## HgCd4SeTe4 (Cm), (010)-oriented surface, 9.1 Å slab
LDA results
remark: doubtful: it includes the strain energy of another functional's geometry
E_surf: 0.31 J m-2

## ScYSe2 (R3m), (11-20)-oriented surface, 5.7 Å slab
HSE06 results
remark: doubtful: it includes the strain energy of another functional's geometry
E_surf: 0.95 J m-2

## Cd2ZnSe3 (Cmc21), (110) surface, 12.3 Å film
PBEsol+D3 results
remark: doubtful: it includes the strain energy of another functional's geometry
E_surf: 0.53 J m-2

## Au3BaGe (I4mm), (100)-oriented surface, 4.7 Å slab
r²SCAN+SOC results
remark: doubtful: it includes the strain energy of another functional's geometry
E_surf: 0.70 J m-2

## SrY4Rh5 (P4/mmm), (110) surface, 9.6 Å film
PBEsol results
E_surf: 1.29 J m-2

## In4Cu2Au (C2/m), (100)-oriented surface, 7.1 Å slab
HSE06 results
remark: doubtful: it includes the strain energy of another functional's geometry
E_surf: 0.81 J m-2

## Li2O (Pnma), (010) surface, 7.7 Å film
HSE06 results
E_surf: 0.85 J m-2

## AlCo2Ti3 (P4/mmm), (110)-oriented surface, 8.0 Å slab
PBEsol results
E_surf: 1.95 J m-2

## Cu3Ag2 (P4/mmm), (101)-oriented surface, 8.3 Å slab
r²SCAN+SOC results
remark: doubtful: it includes the strain energy of another functional's geometry
E_surf: 1.44 J m-2

## CrW3 (Fm-3m), (110)-oriented surface, 6.5 Å slab
vdW-DF-cx results
remark: doubtful: it includes the strain energy of another functional's geometry
E_surf: 3.85 J m-2

## Ni4Rh (I4/m), (101)-oriented surface, 9.0 Å slab
PBEsol results
E_surf: 2.73 J m-2

## Sc5Cu4Al (P4/mmm), (101) surface, 12.6 Å film
LDA results
remark: doubtful: it includes the strain energy of another functional's geometry
E_surf: 1.83 J m-2

## YLaBC2 (I4mm), (100)-oriented surface, 9.4 Å slab
BEEF-vdW results
remark: doubtful: it includes the strain energy of another functional's geometry
E_surf: 1.46 J m-2

## K2RbI3 (Immm), (010)-oriented surface, 10.7 Å slab
HSE06 results
E_surf: 0.08 J m-2

## BiIn5Ag2Ni2 (P3m1), (11-20)-oriented surface, 9.0 Å slab
LDA results
remark: doubtful: it includes the strain energy of another functional's geometry
E_surf: 0.70 J m-2

## InNbZr2 (P4/mmm), (110)-oriented surface, 7.5 Å slab
PBEsol results
E_surf: 1.74 J m-2

## AlLiRb2H6 (Fm-3m), (110)-oriented surface, 8.4 Å slab
r²SCAN+D4+SOC results
remark: doubtful: it includes the strain energy of another functional's geometry
E_surf: 0.46 J m-2

## NiNb2 (I4/mcm), (100)-oriented surface, 12.3 Å slab
r²SCAN+rVV10 results
E_surf: 2.96 J m-2

## Ga5FeRu4 (P4/mmm), (110)-oriented surface, 8.4 Å slab
r²SCAN results
remark: doubtful: it includes the strain energy of another functional's geometry
E_surf: 1.58 J m-2

## NiAu5 (C2/m), (100) surface, 4.4 Å film
HSE06 results
remark: doubtful: it includes the strain energy of another functional's geometry
E_surf: 1.06 J m-2

## Ni2PdP (Cmcm), (001)-oriented surface, 6.5 Å slab
HSE06 results
remark: doubtful: it includes the strain energy of another functional's geometry
E_surf: 1.86 J m-2

## tetragonal silver gallium disulfide, (110)-oriented surface, 16.0 Å slab
PBEsol results
E_surf: 0.42 J m-2

## CaH2PbO2Br2 (Cm), (010)-oriented surface, 5.8 Å slab
HSE06 results
E_surf: 0.34 J m-2

## Zn2Hg2CdSe5 (Imm2), (100)-oriented surface, 8.3 Å slab
HSE06 results
E_surf: 0.24 J m-2